| Compound | Case | Theory | Wiberg bond order from Mo to F | Wiberg bond order from Mo to oxo | Lowest Wiberg bond order from Mo to hydroxide | Highest Wiberg bond order from Mo to hydroxide | Wiberg bond order from Mo to water |
|---|---|---|---|---|---|---|---|
| [MoOF(OH)$_3$(H$_2$O)]− in water | distorted octahedral, doublet | ωB97M-V/SMD//B3LYP-D4 with no outer waters | 0.50 | 1.78 | 0.64 | 0.67 | 0.10 |